Calculated properties

With r2SCAN+rVV10, we obtain for CH3 on p(2×2)-O/Ir(111), 0.25 ML O in fcc hollows (not dissociated, surface concentration 0.98E14 cm-2) a shortest bond length between an C atom of the adsorbate and an Ir atom of the surface of 2.10 Å and a largest Δr(C–H) upon adsorption of 0.012 Å.